First-principles data

Q: What does transition-state theory on rev-vdW-DF2//r²SCAN+rVV10 (no better than guessing on published processes) give for the initial uptake of dicarbonyl(cyclopentadienyl)(ethyl)ruthenium after the inhibitor acetylacetone (enol) (100 Pa; a full layer wherever it stays) on bare Ru(0001) versus methylated amorphous SiO2 (a model of SiOCH), with 2.8 Si-CH3 and 1.4 OH per nm² (precursor at 10 Pa) (remark: this method missed its lab check on sticking probabilities; first steps on ideal surfaces, not a film's selectivity; one patch of a glass that a learned potential made; the slab may have a lower form; this approach missed its lab check on selectivity; uptake on Ru(0001) may be too high)?
A: The log10[uptake rate on Ru(0001) / uptake rate on SiOCH] at 150 °C is 0.8, the log10[uptake rate on Ru(0001) / uptake rate on SiOCH] at 250 °C is -0.5 and the log10[uptake rate on Ru(0001) / uptake rate on SiOCH] at 350 °C is -1.0.